Computed values

At the HSE06 hybrid DFT level, NaZrPO5 (C2/c, #15) (biaxial ε_∥ = +1.2%, (001) plane) shows a computed bandgap of 5.89 eV.
At the r2SCAN meta-GGA level, PbSnMgSe3 (Imm2, #44) shows an effective mass of electrons of 0.22 m_e.
According to BLYP, Cs2NaMnH6 (P-3m1, #164) (spin-parallel state) has a maximum site-projected spin moment of 2.032 μ_B.
According to DFT (PBEsol), Hf2NiSi2 (C2/m, #12) has a bulk modulus of 176 GPa.
According to r2SCAN meta-GGA, pyrite-type PtN2 (uniaxially strained by +0.5% along [001]) has a computed bandgap of 1.62 eV.
According to HSE06 hybrid DFT, Ti3CoPt2Si3 (P3m1, #156) has a DOS near E_F (about ±0.2 eV) of 0.326 states/eV per atom.
According to DFT (PBEsol), Ga4Al2NSb5 (Pm, #6) has a DOS near E_F (about ±0.4 eV) of 0.191 states/eV per atom.
According to DFT (PBEsol), CoAu5 (Cmmm, #65) (same cell size and shape as CoPt5) (remark: doubtful) has a DOS near E_F (about ±0.2 eV) of 0.902 states/eV per atom.